DFT results

LiAgHgSiSe4 in Pc was studied in DFT-HSE06 (remark: doubtful: it includes the strain energy of another functional's geometry), where its energy of mixing from Li2HgSiSe4 and Ag2HgSiSe4 in the Pmn21 structure equals -2.142 meV/atom.